First-principles data

[PBEsol] Cd4SiS6 [#9], shear strain of +3.6% between the [010] and [100] directions: orientationally averaged effective hole mass (harmonic average) = 0.873 m_e, ΔE vs. the undeformed cell = 1.700 meV atom⁻¹, τ_shear = 0.676 GPa
[r2SCAN] Li6CdCl8 [Fm-3m]: Voigt–Reuss–Hill shear modulus = 19.61 GPa, E_VRH = 48.61 GPa, C11 = 52.75 GPa, C12 = 20.27 GPa, C44 = 22.25 GPa
[PBE+D3(BJ)] GeC [R-3m], at 3 GPa (remark: doubtful): average electron effective mass = 0.25 m_e
[SevenNet-0 (machine-learned potential)] MgSr3O4 [#123], at the lattice parameters of Ca3MgO4: Voigt–Reuss–Hill shear modulus = 55.26 GPa, E_VRH = 151.4 GPa, C11 = 266.8 GPa, C12 = 208.8 GPa, C13 = 107.4 GPa, C33 = 370.2 GPa
[PBE] FeRuBi2O6 [#25] (remark: doubtful): atomic volume = 14 Å³/atom
[PBEsol] HfSc2BaO6 [#123]: enthalpy of formation = -3.0 eV/atom
[PBE] Ga7PAs6 [#160] (remark: doubtful: the gap is so narrow that the bands may be inverted): average electron effective mass = 0.02 m_e
[HSE06@PBE] Zn2As3I [C2/c]: theoretical band-gap energy = 1.6 eV
[r2SCAN] Sn3RhLa [#107]: atomic volume = 25 Å³/atom
[PBE] TaNbCN [Cm], +2.4% uniaxial strain along [100]: density of states within about 0.2 eV of the Fermi energy = 0.535 states/eV per atom, average vF = 3.285 10⁵ m/s, ΔE vs. the undeformed cell = 8.115 meV atom⁻¹, stress along the uniaxial loading direction (positive for tension) = 9.591 GPa
[HSE03] MgCdZnO3 [P3m1]: theoretical band-gap energy = 1.8 eV
[PBE] Nb4HfC5 [#166], (0001) plane strained biaxially by +1.2%: atomic volume = 12 Å³/atom
[PBE+D3(BJ)] CuSn2ZnO4 [P4mm]: theoretical band-gap energy = 0.0 eV
[PBE] Al7SrBaGe [#99]: density of states within about 0.2 eV of the Fermi energy = 0.343 states/eV per atom
[TPSS] SnSbBr [#156] (remark: doubtful: it includes the strain energy of another functional's geometry): enthalpy of formation = -0.1 eV/atom
[WC] PbHgLi2 [#194], at the lattice parameters of Li2MgPb (remark: doubtful): density of states within about 0.2 eV of the Fermi energy = 0.104 states/eV per atom